[HSE12] SnWS2Te2 (P3m1): calculated band gap = 0.00 eV
[PBEsol+DMFT] Nb2PtNi intermetallic (P4/mmm): largest lasting moment of a d shell in the paramagnet = 0.097 μB, largest instantaneous moment of a d shell = 1.732 μB, mass enhancement of the quasiparticles = 1.203
[PET-OMAD-S (machine-learned potential)] Ta3Cu intermetallic (Pm-3n): volume = 16.3 Å³/atom
[LAK] Sn3Si2Ge (Imm2): hole mass (harmonic mean over directions) = 0.116 m_e